* BaRu₂P₂ [I4/mmm], (101) surface plane, 7.6 Å slab: PBEsol mean distance to the nearest neighbour 2.494 Å, distance between the film's outermost nuclei 6.385 Å, shortest distance between two atoms 2.257 Å
* GeS2O6 [P21/c]: r2SCAN volume 13.0 Å³/atom